TaZrSi, film, in (001) orientation,, about 7 Å thick (on the ordered crystal's own axes), with Nb for the outermost Zr / HSE03+SOC / computed band gap: 0.00 eV
Bi2SSeTe [P21/m] / GW (G0W0 from r2SCAN) / computed band gap: 0.77 eV
MgZrO3 [Pnma] / TPSSh / computed band gap: 5.13 eV
HfO2 [Pbcn] / HSE06 hybrid DFT / computed band gap: 6.40 eV; vs experiment: HfO2 (phase not stated): band gap = 6.0 eV
PdRbCsSe2 [Imm2], (0 1 0) facet, 11.4 Å film / GGA-PBEsol / computed band gap: 0.24 eV
Cu7Pt5 [Cmmm] / HSE06 hybrid DFT / computed band gap: 0.00 eV
InPdPtSc [F-43m], (1 1 0) facet, 6.9 Å film / r2SCAN meta-GGA / computed band gap: 0.00 eV
RuPdF6 [R-3], (10-10) facet, 7.2 Å film / HSE06 hybrid DFT (remark: doubtful) / computed band gap: 1.24 eV